| Crystal | Case | Functional | Remark | Result |
|---|---|---|---|---|
| periodic anatase TiO2/SiO2 (100) heterostructure | 2 and 2 cation planes in turn, stress-free, space group P2/m | HSE06 on r2SCAN+rVV10 geometries | not checked against measurements | theoretical VBM–CBM gap 4.60 eV |
| amorphous In-Ga-Zn oxide (In:Ga:Zn = 1:4:1) | O atom (bonded to 3 Ga at 1.87 to 2.03 Å), defect-free, quenched sample 8 | r2SCAN meta-GGA | such values missed their lab check; a learned potential made the glass | electric quadrupole coupling constant C_Q of the O-17 nucleus 5.85 MHz; EFG asymmetry parameter η 0.17 |
| thermally activated (plasma-free) ALD of Mo3Si on Mo3Si(110) with Si termination, half-cycles in the order MoOCl4, SiH4 | doses: 10 Pa for 2 s then 100 Pa for 10 s, with 5 s purges | a mean-field microkinetic model on RPBE//rev-vdW-DF2 (worse than guessing on published processes) | this model missed its lab check; some by-products' volatility is assumed; saturation is unsure, as dense layers rebuild the surface; no growth of Mo3Si, with solid SiO2 favoured; that may be false, as this functional puts deposition too far uphill; the amount may depend on the film's assumed reach; not yet steady | net growth per cycle (GPC) of Mo at 100 °C 0.00 atoms/nm² |
| substitutional N on an O site with added H near the amorphous SiO2/amorphous InGaZnO4 interface | 1.1 Å into the amorphous InGaZnO4 from interface 2 | HSE06 hybrid DFT | one site in one model; includes a wider rearrangement of the stack; an unsure charge correction; the passivant doesn't stay bonded at the defect; not checked against measurements | H binding energy relative to interstitial H 6.0 Å into a-InGaZnO4, positive if bound, EF at the VBM of a-InGaZnO4 -1.00 eV; EB, positive when bound, relative to interstitial H 6.0 Å deep in amorphous InGaZnO4, EF at the centre of the amorphous InGaZnO4 gap -1.00 eV |